[DFT-HSE06] wurtzite aluminum nitride, (S(N) + V(Al)) complex, charge -1, spin 1/2, about C1 symmetry, nucleus: S with 3 Al at 2.21 to 2.24 Å, part of the defect, 3.0 Å from the atom with the most spin (remark: the isotropic part lacks core polarization): smallest-magnitude principal value of the ³³S hyperfine tensor = 19.9 MHz, principal component of A(³³S) with the second-largest magnitude = 20.0 MHz, ³³S A-tensor eigenvalue with the largest absolute value = 33.1 MHz